First-principles data

Crystal, Space group, Functional, Remark, Result
MgZnSe₂, R3m, PBE, without LO-TO splitting, ω_max(Γ) 284 cm^-1
antifluorite Li₂Se, Fm3̄m, PBE0, -, calculated smallest direct gap 5.174 eV